DFT results

According to a collision-limit estimate on ωB97M(2)//PBE0-D3(BJ), the gas-phase reaction Sb(SH)3 → Sb(SH)2 + SH (remark: not checked against measurements) has a log10 of an upper bound on the high-pressure rate constant in s⁻¹ (200 °C) of -10.2, a log10 of an upper bound on the high-pressure rate constant in s⁻¹ (300 °C) of -5.3 and a log10 of an upper bound on the high-pressure rate constant in s⁻¹ (400 °C) of -2.0. At the a collision-limit estimate on ωB97M-V//PBE0-D3(BJ) level, the gas-phase reaction HfPh4 → HfPh3 + Ph (remark: not checked against measurements) shows a log10 of an upper bound on the high-pressure rate constant in s⁻¹ (200 °C) of -22.8, a log10 of an upper bound on the high-pressure rate constant in s⁻¹ (300 °C) of -15.3 and a log10 of an upper bound on the high-pressure rate constant in s⁻¹ (400 °C) of -10.0. At the a collision-limit estimate on r2SCAN-D4//PBE0-D3(BJ) level, the gas-phase reaction [Cu(NEt2)]2 → 2 Cu(NEt2) (remark: not checked against measurements) shows a log10 of an upper bound on the high-pressure rate constant in s⁻¹ (200 °C) of -7.5, a log10 of an upper bound on the high-pressure rate constant in s⁻¹ (300 °C) of -2.8 and a log10 of an upper bound on the high-pressure rate constant in s⁻¹ (400 °C) of 0.5. According to a collision-limit estimate on PBE0-D3(BJ), the gas-phase reaction LaCl2(SH) → LaCl2 + SH (remark: not checked against measurements) has a log10 of an upper bound on the high-pressure rate constant in s⁻¹ (200 °C) of -26.0, a log10 of an upper bound on the high-pressure rate constant in s⁻¹ (300 °C) of -18.5 and a log10 of an upper bound on the high-pressure rate constant in s⁻¹ (400 °C) of -13.3. According to a collision-limit estimate on r2SCAN-D4//PBE0-D3(BJ), the gas-phase reaction IrCp(CO)(NMe3) → IrCp(CO) + NMe3 (remark: not checked against measurements; a ground state's spin is unsure) has a log10 of an upper bound on the high-pressure rate constant in s⁻¹ (200 °C) of 3.3, a log10 of an upper bound on the high-pressure rate constant in s⁻¹ (300 °C) of 6.1 and a log10 of an upper bound on the high-pressure rate constant in s⁻¹ (400 °C) of 8.1. At the a collision-limit estimate on ωB97M(2)//PBE0-D3(BJ) level, the gas-phase reaction Ti(NHMe)(NMe2)3 → Ti(NMe2)3 + NHMe (remark: not checked against measurements) shows a log10 of an upper bound on the high-pressure rate constant in s⁻¹ (200 °C) of -20.8, a log10 of an upper bound on the high-pressure rate constant in s⁻¹ (300 °C) of -13.9 and a log10 of an upper bound on the high-pressure rate constant in s⁻¹ (400 °C) of -9.0. According to a collision-limit estimate on ωB97M(2)//PBE0-D3(BJ), the gas-phase reaction Ba(OEt)2 → Ba(OEt) + OEt (remark: not checked against measurements) has a log10 of an upper bound on the high-pressure rate constant in s⁻¹ (200 °C) of -23.3, a log10 of an upper bound on the high-pressure rate constant in s⁻¹ (300 °C) of -16.0 and a log10 of an upper bound on the high-pressure rate constant in s⁻¹ (400 °C) of -10.8. According to a collision-limit estimate on ωB97M-V//PBE0-D3(BJ), the gas-phase reaction [GaCl2(NEtMe)]2 → 2 GaCl2(NEtMe) (remark: not checked against measurements) has a log10 of an upper bound on the high-pressure rate constant in s⁻¹ (200 °C) of -5.1, a log10 of an upper bound on the high-pressure rate constant in s⁻¹ (300 °C) of -0.5 and a log10 of an upper bound on the high-pressure rate constant in s⁻¹ (400 °C) of 2.7.